Computed values

| Formula | Symmetry | Functional | Result |
|---|---|---|---|
| La6Sb2AsSe3 | C2/m | r2SCAN+rVV10 | bulk elastic modulus 67 GPa |
| U2Rh2In | P4/mbm | DFT (r2SCAN) | avg. Bader charge (U) 1.36 e; avg. Bader charge (Rh) -1.25 e; avg. Bader charge (In) -0.22 e |
| Sr3LaCr2O8 | Amm2 | r2SCAN+U shifted to the HSE06 gap | real part of the refractive index for E ∥ a at 589 nm 1.76; refractive index nb at 589 nm 1.76; refractive index nc at 589 nm 2.16 |
| Tl2CdCl2F2 | I4/mmm | r2SCAN+SOC | r2SCAN gap with SOC 3.06 eV |
| RhTeBr | P3m1 | r2SCAN+rVV10 | in-plane electron effective mass m*ab 0.97 mₑ; electron effective mass me* along the c direction 0.72 mₑ |
| ordered W0.25Mo0.75Cr | Pmmm | DFT (r2SCAN) | magnetic moment at the W site -0.28 μB |
| ZrNAt | Pmmn | r2SCAN+rVV10 | electron effective mass along b 0.29 mₑ; me*[100] 0.31 mₑ |
| PdAgAl2 | P4/mmm | DFT (r2SCAN) | shear modulus μ 47.2 GPa; E-modulus 127 GPa; Poisson ratio (ν) 0.35; density 7.38 g/cm³; bulk modulus under hydrostatic loading 137 GPa; AU 2.7 |